DFT results

[ωB97M-V//ωB97X-D3(BJ)] gaseous Pd(O2CH)2, name: bis(formato)palladium: contribution of palladium 4d atomic orbitals to the molecular orbital holding the excess electron in the relaxed anion = 66 %, contribution of oxygen 2p atomic orbitals to the molecular orbital holding the excess electron in the relaxed anion = 29 %, root-mean-square (RMS) radius of the orbital occupied by the extra electron in the geometry-optimized anion = 1.6 Å
[ωB97M-V//ωB97X-D3(BJ)] gaseous PdF3, name: palladium trifluoride: contribution of palladium 4d atomic orbitals to the molecular orbital holding the excess electron in the relaxed anion = 66 %, contribution of fluorine 2p atomic orbitals to the molecular orbital holding the excess electron in the relaxed anion = 32 %, root-mean-square (RMS) radius of the orbital occupied by the extra electron in the geometry-optimized anion = 1.3 Å